Relaxed structures from a DFT study of B on C's site next to Be on Si's site in SiC (P63mc)

They can include metastable forms and reference structures, such as a clean host or a free molecule. Learned potentials proposed many of the starting structures, and made any amorphous part.

A periodic cell (BBeC199Si199, charge -3), relaxed in r2SCAN:
400
Lattice="15.3893 0 0 -7.6947 13.3275 0 0 0 20.1545" pbc="T T T"
Si 0 0.015 0.045
Si 3.062 0.009 0.015
Si 6.152 0.004 0.004
Si 9.237 0.004 0.004
Si 12.326 0.009 0.015
Si 4.607 2.667 0.008
Si 7.694 2.667 0.003
Si 10.781 2.667 0.008
Si -0.001 5.317 0.012
Si 3.077 5.323 0.008
Si 6.154 5.331 0.002
Si 9.234 5.331 0.002
Si 12.312 5.324 0.008
Si -1.54 7.993 0.005
Si 1.539 7.993 0.005
Si 4.618 7.997 0.005
Si 7.694 8.001 0.003
Si 10.77 7.997 0.005
Si -3.085 10.666 0.006
Si -0.001 10.663 0.004
Si 3.084 10.666 0.006
Si 6.166 10.672 0.013
Si 9.222 10.672 0.013
Si -1.532 2.654 0.055
Si 1.531 2.654 0.055
B 0 0.045 1.921
C 3.109 -0.001 1.892
C 6.164 -0.001 1.891
C 9.224 -0.001 1.891
C 12.279 -0.001 1.892
C 1.569 2.7 1.888
C 4.623 2.663 1.893
C 7.694 2.665 1.891
C 10.765 2.663 1.893
C 13.819 2.699 1.888
C -3.082 5.346 1.892
C -0.001 5.333 1.891
C 3.081 5.346 1.892
C 6.156 5.331 1.89
C 9.233 5.331 1.89
C -4.611 7.991 1.892
C -1.538 7.997 1.891
C 1.537 7.997 1.891
C 4.61 7.991 1.892
C 7.694 7.995 1.891
C -6.135 10.634 1.894
C 6.134 10.634 1.894
C -3.074 10.661 1.892
C -0.001 10.662 1.891
C 3.073 10.661 1.892
Be 0 1.847 2.541
Si 3.03 1.787 2.507
Si 6.15 1.779 2.515
Si 9.239 1.779 2.515
Si 12.358 1.787 2.507
Si -1.538 4.405 2.507
Si 1.537 4.406 2.507
Si 4.608 4.438 2.513
Si 7.694 4.442 2.515
Si 10.78 4.438 2.513
Si -3.079 7.103 2.517
Si -0.001 7.095 2.516
Si 3.078 7.103 2.517
Si 6.154 7.11 2.516
Si 9.234 7.11 2.516
Si -4.62 9.769 2.516
Si -1.541 9.773 2.518
Si 1.54 9.773 2.518
Si 4.619 9.77 2.516
Si 7.694 9.79 2.513
Si -3.081 12.448 2.516
Si -0.001 12.442 2.518
Si 3.08 12.448 2.516
Si -6.172 12.459 2.514
Si 6.171 12.459 2.514
C 3.074 1.776 4.417
C 6.155 1.777 4.416
C 9.233 1.777 4.416
C 12.314 1.776 4.417
C -1.542 4.446 4.415
C 1.541 4.446 4.415
C 4.616 4.442 4.415
C 7.694 4.443 4.415
C 10.772 4.443 4.415
C -3.078 7.108 4.418
C -0.001 7.108 4.416
C 3.077 7.108 4.418
C 6.155 7.108 4.416
C 9.233 7.108 4.416
C -4.614 9.77 4.418
C -1.539 9.773 4.417
C 1.538 9.773 4.417
C 4.613 9.77 4.418
C 7.694 9.777 4.418
C -6.137 12.429 4.438
C -3.073 12.439 4.417
C -0.001 12.439 4.417
C 3.072 12.439 4.417
C 6.136 12.429 4.438
C -0.001 1.798 4.46
Si -0.001 0.039 4.977
Si 3.069 0.001 5.03
Si 6.152 0 5.033
Si 9.236 0 5.033
Si 12.319 0.001 5.03
Si -1.503 2.651 5.016
Si 1.502 2.65 5.016
Si 4.602 2.66 5.028
Si 7.694 2.663 5.032
Si 10.787 2.66 5.028
Si -3.069 5.324 5.03
Si -0.001 5.318 5.024
Si 3.068 5.324 5.03
Si 6.152 5.33 5.032
Si 9.237 5.33 5.032
Si -4.615 7.998 5.034
Si -1.538 7.994 5.032
Si 1.537 7.994 5.032
Si 4.614 7.998 5.034
Si 7.694 8.005 5.031
Si -6.154 10.675 5.035
Si -3.081 10.665 5.032
Si -0.001 10.662 5.034
Si 3.08 10.665 5.032
Si 6.153 10.675 5.035
C 3.081 0.002 6.933
C 6.156 0.001 6.929
C 9.232 0.001 6.929
C 12.307 0.002 6.933
C 1.548 2.671 6.937
C 4.618 2.667 6.928
C 7.694 2.666 6.928
C 10.77 2.667 6.928
C 13.84 2.671 6.937
C -0.001 5.33 6.927
C 3.079 5.331 6.929
C 6.155 5.331 6.927
C 9.233 5.331 6.927
C 12.309 5.331 6.929
C -1.54 7.996 6.928
C 1.538 7.996 6.928
C 4.617 7.996 6.93
C 7.694 7.996 6.928
C 10.771 7.996 6.93
C -3.078 10.662 6.929
C -0.001 10.662 6.929
C 3.077 10.662 6.929
C 6.155 10.657 6.935
C 9.233 10.657 6.935
C 7.694 13.322 6.923
Si 1.53 0.891 7.544
Si 13.858 0.89 7.544
Si -0.001 3.546 7.548
Si 7.694 11.56 7.549
Si 4.612 0.89 7.554
Si 7.694 0.889 7.554
Si 10.776 0.89 7.554
Si 3.074 3.551 7.555
Si 6.153 3.553 7.552
Si 9.235 3.553 7.552
Si 12.315 3.551 7.555
Si -1.538 6.215 7.552
Si 1.537 6.215 7.552
Si 4.614 6.219 7.553
Si 7.694 6.22 7.553
Si 10.774 6.219 7.553
Si -3.079 8.885 7.553
Si -0.001 8.884 7.553
Si 3.078 8.885 7.553
Si 6.156 8.887 7.556
Si 9.232 8.887 7.556
Si -4.621 11.555 7.552
Si -1.541 11.552 7.554
Si 1.54 11.552 7.554
Si 4.62 11.555 7.552
C 1.539 0.889 9.454
C 4.618 0.89 9.456
C 7.694 0.889 9.454
C 10.77 0.89 9.456
C 13.849 0.889 9.454
C -0.001 3.555 9.455
C 3.081 3.556 9.459
C 6.156 3.555 9.454
C 9.232 3.555 9.454
C 12.307 3.556 9.459
C -1.54 6.22 9.454
C 1.539 6.22 9.454
C 4.617 6.22 9.454
C 7.694 6.219 9.454
C 10.771 6.22 9.454
C -3.079 8.885 9.454
C -0.001 8.885 9.454
C 3.077 8.885 9.454
C 6.155 8.883 9.456
C 9.233 8.883 9.456
C 7.694 11.549 9.456
C -4.617 11.551 9.455
C -1.539 11.551 9.454
C 1.538 11.551 9.454
C 4.616 11.551 9.455
Si -0.001 0.001 10.071
Si 3.075 0.002 10.073
Si 6.154 0.002 10.075
Si 9.234 0.002 10.075
Si 12.313 0.002 10.073
Si -1.539 2.665 10.072
Si 1.538 2.665 10.072
Si 4.616 2.667 10.076
Si 7.694 2.667 10.074
Si 10.772 2.667 10.076
Si -0.001 5.329 10.073
Si 3.078 5.33 10.075
Si 6.155 5.331 10.074
Si 9.233 5.331 10.074
Si 12.31 5.33 10.075
Si -4.618 7.996 10.075
Si -1.54 7.995 10.074
Si 1.539 7.995 10.074
Si 4.617 7.996 10.075
Si 7.694 7.996 10.076
Si -6.158 10.663 10.074
Si -3.08 10.663 10.074
Si -0.001 10.663 10.074
Si 3.079 10.663 10.074
Si 6.157 10.663 10.074
C -0.001 0 11.964
C 3.078 0 11.965
C 6.156 0 11.966
C 9.232 0 11.966
C 12.31 0 11.965
C -1.54 2.666 11.965
C 1.539 2.666 11.965
C 4.617 2.666 11.967
C 7.694 2.666 11.966
C 10.771 2.666 11.967
C -3.079 5.333 11.967
C -0.001 5.332 11.965
C 3.077 5.333 11.967
C 6.155 5.331 11.966
C 9.233 5.331 11.966
C -4.617 7.997 11.966
C -1.539 7.997 11.966
C 1.538 7.997 11.966
C 4.616 7.997 11.966
C 7.694 7.996 11.967
C -6.156 10.662 11.966
C -3.078 10.662 11.965
C -0.001 10.662 11.966
C 3.077 10.662 11.965
C 6.155 10.662 11.966
Si -0.001 1.777 12.597
Si 3.076 1.778 12.598
Si 6.155 1.777 12.598
Si 9.233 1.777 12.598
Si 12.312 1.778 12.598
Si -1.539 4.442 12.597
Si 1.538 4.442 12.597
Si 4.616 4.443 12.598
Si 7.694 4.443 12.598
Si 10.773 4.443 12.598
Si -3.078 7.108 12.598
Si -0.001 7.107 12.598
Si 3.077 7.108 12.598
Si 6.155 7.109 12.598
Si 9.233 7.109 12.598
Si -4.617 9.774 12.597
Si -1.54 9.774 12.598
Si 1.539 9.774 12.598
Si 4.616 9.774 12.597
Si 7.694 9.775 12.597
Si -6.157 12.44 12.597
Si -3.079 12.44 12.597
Si -0.001 12.44 12.598
Si 3.078 12.44 12.597
Si 6.156 12.44 12.597
C -0.001 1.778 14.489
C 3.077 1.778 14.491
C 6.156 1.777 14.492
C 9.233 1.777 14.492
C 12.311 1.778 14.491
C -1.539 4.444 14.49
C 1.538 4.444 14.49
C 4.616 4.443 14.492
C 7.694 4.443 14.492
C 10.772 4.443 14.492
C -3.078 7.109 14.492
C -0.001 7.109 14.493
C 3.077 7.109 14.492
C 6.155 7.109 14.492
C 9.233 7.109 14.492
C -4.616 9.773 14.489
C -1.539 9.774 14.492
C 1.538 9.774 14.492
C 4.615 9.773 14.489
C 7.694 9.774 14.49
C -6.156 12.44 14.489
C -3.077 12.439 14.49
C -0.001 12.439 14.492
C 3.076 12.439 14.49
C 6.155 12.44 14.489
Si -0.001 0.002 15.123
Si 3.077 0 15.119
Si 6.154 0 15.119
Si 9.234 0 15.119
Si 12.311 0 15.119
Si -1.538 2.667 15.121
Si 1.537 2.667 15.121
Si 4.615 2.665 15.12
Si 7.694 2.665 15.12
Si 10.774 2.665 15.12
Si -3.077 5.331 15.12
Si -0.001 5.33 15.122
Si 3.076 5.331 15.12
Si 6.154 5.331 15.119
Si 9.234 5.331 15.119
Si -4.617 7.998 15.119
Si -1.539 7.997 15.12
Si 1.538 7.997 15.12
Si 4.615 7.998 15.119
Si 7.694 7.999 15.119
Si -6.155 10.664 15.118
Si -3.079 10.663 15.12
Si -0.001 10.662 15.12
Si 3.078 10.663 15.12
Si 6.154 10.664 15.118
C -0.001 0.001 16.999
C 3.08 -0.001 16.998
C 6.155 0 17.004
C 9.233 0 17.004
C 12.309 -0.001 16.998
C -1.539 2.67 16.997
C 1.538 2.67 16.997
C 4.616 2.666 17.002
C 7.694 2.666 17.004
C 10.772 2.666 17.002
C -3.078 5.332 17.003
C -0.001 5.331 17.006
C 3.077 5.332 17.002
C 6.155 5.332 17.004
C 9.233 5.332 17.004
C -4.617 7.997 17.004
C -1.539 7.997 17.006
C 1.538 7.997 17.006
C 4.616 7.997 17.004
C 7.694 7.998 17.003
C -6.153 10.661 16.996
C -3.078 10.663 17.005
C -0.001 10.662 17.006
C 3.077 10.663 17.005
C 6.152 10.662 16.996
Si 1.54 0.893 17.647
Si 4.612 0.889 17.643
Si 7.694 0.889 17.64
Si 10.776 0.889 17.643
Si 13.848 0.893 17.647
Si 3.074 3.553 17.646
Si 6.153 3.553 17.641
Si 9.235 3.553 17.641
Si 12.314 3.553 17.647
Si -1.539 6.217 17.643
Si 1.537 6.217 17.643
Si 4.614 6.22 17.641
Si 7.694 6.221 17.64
Si 10.774 6.22 17.641
Si -3.079 8.886 17.641
Si -0.001 8.885 17.641
Si 3.078 8.886 17.641
Si 6.155 8.89 17.642
Si 9.233 8.89 17.642
Si 7.694 11.549 17.642
Si -4.621 11.554 17.643
Si -1.541 11.552 17.641
Si 1.54 11.552 17.641
Si 4.62 11.554 17.643
Si -0.001 3.549 17.654
C 1.551 0.898 19.508
C 4.619 0.889 19.53
C 7.694 0.889 19.531
C 10.77 0.889 19.53
C 13.837 0.898 19.508
C -0.001 3.551 19.535
C 3.079 3.557 19.524
C 6.156 3.554 19.531
C 9.232 3.554 19.531
C 12.309 3.557 19.525
C -1.539 6.22 19.532
C 1.538 6.22 19.532
C 4.616 6.221 19.53
C 7.694 6.22 19.531
C 10.772 6.221 19.53
C -3.078 8.886 19.532
C -0.001 8.885 19.533
C 3.077 8.886 19.532
C 6.153 8.884 19.53
C 9.235 8.884 19.53
C 7.694 11.537 19.504
C -4.618 11.552 19.532
C -1.539 11.551 19.532
C 1.538 11.551 19.532
C 4.617 11.552 19.532
